Task: estimate the HISS result for Sc2PBi (space group P63/mmc) (at 2 GPa).
Answer: calculated band-gap energy 0.00 eV